{"formula": "AcBiBr6", "sg": "P-6, hexagonal", "xc": "r2SCAN, of the electrons alone", "birefringence": 0.198, "refractive index": 2.282}
{"formula": "LiV2O5F", "sg": "Cm", "xc": "r2SCAN, of the electrons alone, at long wavelengths", "birefringence": 0.639, "refractive index": 2.219}
{"formula": "BiAsO4", "sg": "I41/a", "xc": "HSE06, of the electrons alone, at long wavelengths", "birefringence": 0.038, "refractive index": 2.164, "experimental value": "refractive index = 2.2 (β, at 589 nm, only one index listed)"}
{"formula": "GaOBr", "sg": "Pmmn, orthorhombic", "xc": "r2SCAN, of the electrons alone", "birefringence": 0.249, "refractive index": 1.982}